DFT results

Within r²SCAN+rVV10, a loss peak (mostly the O-H stretch of hydrogen-bonded OH bonded to Si) in the infrared difference spectrum (after less before, reacting groups only, field normal to the surface, 20 cm-1 line width) of the step O-HfCl3* + H2S → O-HfCl2(SH)* + HCl (earlier: HfCl4 binds at O-H and loses Cl as HCl) on α-cristobalite SiO2(101) slab bearing 4.9 single silanols (≡Si-OH) per square nanometer of surface (1.6 nm² cell) (remark: not checked against measurements; the product may have lower forms) is found to have an IR int. loss (normalized per cell, height-matched single line) of 110 km/mol. Within r²SCAN+rVV10, a loss peak (mostly the O-H stretch of hydrogen-bonded OH bonded to two Hf) in the infrared difference spectrum (after less before, reacting groups only, field normal to the surface, 20 cm-1 line width) of the step O-H* + Ru(EtCp)(dmpd) → O-Ru(EtCp)* + Hdmpd (dmpd = 2,4-dimethylpentadienyl) on hydroxylated monoclinic HfO2(-111), with 2.3 terminal OH and 2.3 bridging OH per nm² (1.3 nm² cell) (remark: not checked against measurements; the product may have lower forms) is found to have an IR int. loss (normalized per cell, height-matched single line) of 37 km/mol.